(110) fluorite-type Al2Pt surface, 12.5 Å film by rev-vdW-DF2 → surface energy 1.53 J/m2
(110) NiSiV surface in F-43m, 3.8 Å film by MACE-MPA-0 (machine-learned potential) → surface energy 1.82 J/m2